monoclinic Fr₃Rb₂(O₂)₄ (C2/m, no. 12) / r²SCAN+rVV10 / magnetisation: 0.11 T / spin polarisation at Fermi level: -100 %
Cs3RbPu2Br9 (C2/m) / r²SCAN+U / magnetisation: 0.19 T / spin polarisation at Fermi level: 100 %
Li2CuRhF8 (Cmmm) / r²SCAN / magnetisation: 0.18 T / spin polarisation at Fermi level: -100 %
orthorhombic BaCuMnSe₃ (Cmcm, no. 63) / r²SCAN / magnetisation: 0.33 T / spin polarisation at Fermi level: 89 %
Ba4AgIn (P4/mmm) / r²SCAN / magnetisation: 0.044 T / spin polarisation at Fermi level: -28 %
hexagonal Ti₃NiAl₃Si₂ (P6̄2m, no. 189) / r²SCAN / magnetisation: 0.14 T / spin polarisation at Fermi level: -9 %
monoclinic plutonyl sulfate (P2₁/c, no. 14) / r²SCAN / magnetisation: 0.18 T
monoclinic Sr₂CoRhO₆ (C2/m, no. 12) / r²SCAN+U / magnetisation: 0.59 T / spin polarisation at Fermi level: -100 %
triclinic Li₄Ni₃Ti₃Sn₂O₁₆ (P1, no. 1) / r²SCAN+U / magnetisation: 0.16 T
tetragonal Pd₁₂Pt₃In (P4/mmm, no. 123) / r²SCAN / magnetisation: 0.15 T / spin polarisation at Fermi level: -33 %
orthorhombic Rb₂MoF₇ (Pmn2₁, no. 31) / r²SCAN+U / magnetisation: 0.064 T
orthorhombic Y₅ZnBi₂ (Pnma, no. 62) / r²SCAN+rVV10 / magnetisation: 0.052 T / spin polarisation at Fermi level: -33 %